Calculated properties

| Compound | Space group | Case | Method | Remark | Result |
|---|---|---|---|---|---|
| IrGe | Pnma, #62 | - | MGGAC | - | density of states within about 0.4 eV of the Fermi level 0.469 states/eV per atom |
| Ni2BC | Amm2 | 3 + 3 superlattice | PET-OMat-S (machine-learned potential) | doubtful: the cell is unstable against strain in DFT | shear modulus (Hill average) 63.14 GPa; Young's modulus (Hill average) 172.6 GPa; Poisson's ratio (Hill average) 0.367; longitudinal speed of sound in a polycrystal 6.516 km/s; transverse speed of sound in a polycrystal 2.989 km/s; elastic Debye temperature 496.6 K |
| BaLa2Co | R3m | - | r²SCAN | - | lattice constant a 4.150 Å; lattice constant c 30.00 Å; density 5.277 g/cm³; mean distance to the nearest neighbour 3.123 Å; mean distance from Co to its 6 nearest neighbours 2.784 Å |
| RbCu2Cl2I | P21/m | - | r²SCAN | - | volume 26.9 Å³/atom |
| SrTiO3 (STO) | Amm2, #38 | - | GGA-PBEsol | doubtful | hole mass (harmonic mean over directions) 1.121 m_e |
| AuAg2 | P-3m1, #164 | - | r²SCAN | - | formation energy -0.04 eV/atom |
| AgRuW2 | P4/mmm, #123 | - | rVV10 | doubtful: it includes the strain energy of another functional's geometry | formation energy 0.46 eV/atom |
| SrMgPH | P-6m2 | - | r²SCAN | doubtful: the cell's symmetry or starting geometry may have kept it from a lower structure | mean electron effective mass 0.35 m_e |